Simulation summary

Formula; Symmetry; Case; Functional; Formation energy [eV per atom]; experiment
ZnFeZrS7; Pm; no spin; r²SCAN+rVV10; -0.73; -
AsTeCl; P3c1; -; r²SCAN+rVV10; -0.39; -
hexagonal B2BaC4; P-6; -; r2SCAN; -0.25; -
Nb6Si4H; Pm; -; r2SCAN; -0.64; -
tetragonal AgNi3Pd5; I4mm; -; r2SCAN; 0.00; -
monoclinic Al3BiTe3; Cm; -; r²SCAN+rVV10; -0.37; -
monoclinic BiF5Sn; Pc; -; r²SCAN+rVV10; -2.51; -
monoclinic Ni3O5Si; P21/m; -; r²SCAN+U; -1.86; -
V2O3; Ibca; -; r²SCAN+U; -2.52; V2O3 (R-3c): formation enthalpy = -1219.4 kJ/mol (298 K)
monoclinic AsSb; P2/m; -; r2SCAN; 0.02; -
orthorhombic Hf2N4Ti; Cmc21; -; r2SCAN; -1.78; -
Li6MnO4; P42/nmc; -; HSE06; -1.90; -
trigonal MnO7SeW; P-3; -; HSE06+D3; -1.47; -
Ti2NbMo; Fm-3m; -; r2SCAN; 0.07; -
monoclinic Cu4Se5W; P2/c; -; r²SCAN+rVV10; -0.26; -
cubic Pb3Se4; Pm-3m; -; r²SCAN+rVV10; -0.30; -
monoclinic IrSe5Y2; P21/m; -; r²SCAN+rVV10; -1.39; -
tetragonal Ni3P; P42/n; -; r²SCAN+rVV10; -0.43; Ni3P (I-4): formation enthalpy = -220 kJ/mol, or -0.57 eV/atom
Ti2OSe2; P4/mmm; -; r²SCAN+rVV10; -1.75; -
tetragonal As2Mn2O5Sc2Sr3; I4/mmm; -; HSE06; -2.50; -
hexagonal Al3O5Zn; P6322; -; r2SCAN; -2.81; -
orthorhombic Mg3PSb; Ibca; -; r²SCAN+rVV10; -0.61; -
La2NiMnO6; Cc; -; r²SCAN+U; -2.78; -
monoclinic La2NiO5; P21/c; -; r2SCAN; -2.70; -
trigonal As2Se5Zr; P-3m1; -; r²SCAN+rVV10; -0.65; -
orthorhombic Ba2Te5Ti2; P212121; -; r2SCAN; -1.37; -
monoclinic SbTe2; C2/m; NM calculation; r²SCAN+rVV10; -0.07; -
tetragonal As3Sc4; I4/mmm; -; r²SCAN+rVV10; -1.38; -
(ClOF3)(ClF3); P212121; -; r²SCAN+rVV10; -0.64; -
rhombohedral AlDy2FrO5; R32; -; r2SCAN; -3.31; -
cubic Al4Ni9Ta3; Pm-3m; -; r2SCAN; -0.42; -
orthorhombic Cu4O4V; Immm; -; HSE06; -1.13; -